Calculated properties

HSE predicts that V_O near the interface of an amorphous Al₂O₃ layer on bixbyite In₂O₃(001) (0.1 Å into the amorphous Al2O3 from interface 1) (remark: one site in one model; shallow levels aren't counted; a nearby site is lower; a lower state of another sort isn't counted; includes a wider rearrangement of the stack; a lower structure may be missing) has a stable charge with the Fermi level at the VBM of bixbyite In2O3 of 2 e and a stable charge with the Fermi level at the CBM of bixbyite In2O3 of 0.00 e.